[HSE06] Sn substituting for Ga, with H added, near the a-SiO2/a-InGaZnO4 interface, z = 0.2 Å into amorphous InGaZnO4, with z = 0 at interface 1 (remark: one site in one model; shallow levels aren't counted): stable charge state across the a-InGaZnO4 band gap = 2 e
[HSE06] near-interface oxygen vacancy in a-HfO2/a-InGaZnO4, a-HfO2 side, 1.8 Å from interface 1, site with 3 Hf nearest neighbors (remark: one site in one model; shallow levels aren't counted; a lower structure may be missing): stable charge state across the a-InGaZnO4 band gap = 2 e